{"compound": "CN adlayer on the Mo(110) surface", "system": "1.12 nm² cell", "method": "rev-vdW-DF2", "ΔEf per adsorbate at θ = 6.2 nm⁻² (ref. CH4(g), NH3(g), H2(g)) [eV]": 0.73, "ΔEf per adsorbate at θ = 7.1 nm⁻² (ref. CH4(g), NH3(g), H2(g)) [eV]": 0.79}
{"compound": "Ir(211) surface with a 2,4-pentanedionate adlayer", "system": "1.09 nm² cell, acac: acetylacetonate", "method": "RPBE//rev-vdW-DF2", "remark": "not checked against measurements; a forced packing, past saturation", "ΔEf per adsorbate at θ = 4.6 nm⁻² (ref. CH4(g), H2O(g), H2(g)) [eV]": 7.40}
{"compound": "Al(CH3) adlayer on the Ru(10-11) surface", "system": "0.93 nm² cell", "method": "r²SCAN+rVV10//rev-vdW-DF2", "remark": "not checked against measurements", "adlayer formation energy per adsorbate at 1.1/nm², with bulk Al, gaseous CH4 and gaseous H2 as reference states [eV]": -1.59, "adlayer formation energy per adsorbate at 2.2/nm², with bulk Al, gaseous CH4 and gaseous H2 as reference states [eV]": -1.64, "adlayer formation energy per adsorbate at 5.4/nm², with bulk Al, gaseous CH4 and gaseous H2 as reference states [eV]": -1.62, "adlayer formation energy per adsorbate at 6.5/nm², with bulk Al, gaseous CH4 and gaseous H2 as reference states [eV]": -1.60, "adlayer formation energy per adsorbate at 7.6/nm², with bulk Al, gaseous CH4 and gaseous H2 as reference states [eV]": -1.54, "adlayer formation energy per adsorbate at 8.6/nm², with bulk Al, gaseous CH4 and gaseous H2 as reference states [eV]": -1.47}
{"compound": "adlayer of ScCp on Al/Sc-terminated Al3Sc(111)", "system": "2.03 nm² cell", "method": "rev-vdW-DF2", "remark": "not checked against measurements; the surface itself rearranges; at best metastable in rev-vdW-DF2", "adlayer formation energy per adsorbate at 4.9/nm², with bulk Sc, gaseous CH4 and gaseous H2 as reference states [eV]": 4.06}
{"compound": "adlayer of MeCp on Sc/Si-terminated ScSi(010) (axes c < a < b)", "system": "1.16 nm² cell", "method": "rev-vdW-DF2", "remark": "not checked against measurements", "average formation energy per adsorbate at a coverage of 0.9 nm⁻², relative to gas-phase CH4 and H2 [eV]": 4.27, "average formation energy per adsorbate at a coverage of 1.7 nm⁻², relative to gas-phase CH4 and H2 [eV]": 4.24, "average formation energy per adsorbate at a coverage of 2.6 nm⁻², relative to gas-phase CH4 and H2 [eV]": 4.51, "average formation energy per adsorbate at a coverage of 3.4 nm⁻², relative to gas-phase CH4 and H2 [eV]": 4.87, "average formation energy per adsorbate at a coverage of 4.3 nm⁻², relative to gas-phase CH4 and H2 [eV]": 5.29}
{"compound": "NH2 on Al-terminated theta-CuAl2(001)", "system": "1.46 nm² cell", "method": "rev-vdW-DF2", "remark": "not checked against measurements; the surface itself rearranges; at best metastable in rev-vdW-DF2; may be far too high, as forms that rebuild the surface were set aside", "average formation energy per adsorbate at a coverage of 14.4 nm⁻², relative to gas-phase NH3 and H2 [eV]": -0.62}
{"compound": "an adlayer of (CH3)3CN on W(110)", "system": "1.78 nm² cell", "method": "RPBE//rev-vdW-DF2", "remark": "not checked against measurements", "ΔEf per adsorbate at θ = 3.9 nm⁻² (ref. CH4(g), NH3(g), H2(g)) [eV]": 3.50}
{"compound": "an adlayer of dmap on Cu(111)", "system": "1.41 nm² cell, dmap: 1-dimethylamino-2-propoxide", "method": "r²SCAN+rVV10//rev-vdW-DF2", "remark": "not checked against measurements", "ΔEf per adsorbate at θ = 0.7 nm⁻² (ref. CH4(g), H2O(g), NH3(g), H2(g)) [eV]": 3.68, "ΔEf per adsorbate at θ = 1.4 nm⁻² (ref. CH4(g), H2O(g), NH3(g), H2(g)) [eV]": 3.79, "ΔEf per adsorbate at θ = 2.1 nm⁻² (ref. CH4(g), H2O(g), NH3(g), H2(g)) [eV]": 3.95, "ΔEf per adsorbate at θ = 2.8 nm⁻² (ref. CH4(g), H2O(g), NH3(g), H2(g)) [eV]": 4.21, "ΔEf per adsorbate at θ = 4.3 nm⁻² (ref. CH4(g), H2O(g), NH3(g), H2(g)) [eV]": 4.63, "ΔEf per adsorbate at θ = 5.0 nm⁻² (ref. CH4(g), H2O(g), NH3(g), H2(g)) [eV]": 4.89}
{"compound": "N(CH3)2-covered Mo/Si-terminated tetragonal MoSi2(110)", "system": "1.25 nm² cell", "method": "rev-vdW-DF2", "remark": "not checked against measurements; a forced packing, past saturation", "ΔEf per adsorbate at θ = 6.4 nm⁻² (ref. CH4(g), NH3(g), H2(g)) [eV]": 1.97}
{"compound": "overlayer of N(CH3)2 on Si-terminated Mo5Si3(110)", "system": "1.01 nm² cell", "method": "RPBE//rev-vdW-DF2", "remark": "not checked against measurements; the surface itself rearranges; a forced packing, past saturation", "ΔEf per adsorbate at θ = 8.0 nm⁻² (ref. CH4(g), NH3(g), H2(g)) [eV]": 4.52}
{"compound": "an adlayer of atomic N on Co/Si-terminated CoSi2(110)", "system": "1.21 nm² cell", "method": "r²SCAN+rVV10//rev-vdW-DF2", "remark": "not checked against measurements; the surface itself rearranges; may be far too high, as forms that rebuild the surface were set aside", "E_f per adsorbate at 14.0 nm⁻² (average, referenced to N2(g)) [eV]": -0.69}
{"compound": "atomic Cl adlayer on N-terminated ε-TaN(10-11)", "system": "1.12 nm² cell", "method": "r²SCAN+rVV10//rev-vdW-DF2", "remark": "not checked against measurements", "E_f per adsorbate at 0.9 nm⁻² (average, referenced to Cl2(g)) [eV]": -3.65, "E_f per adsorbate at 3.6 nm⁻² (average, referenced to Cl2(g)) [eV]": -3.65, "E_f per adsorbate at 5.4 nm⁻² (average, referenced to Cl2(g)) [eV]": -3.27, "E_f per adsorbate at 7.1 nm⁻² (average, referenced to Cl2(g)) [eV]": -3.06, "E_f per adsorbate at 8.0 nm⁻² (average, referenced to Cl2(g)) [eV]": -2.86, "E_f per adsorbate at 8.9 nm⁻² (average, referenced to Cl2(g)) [eV]": -2.72}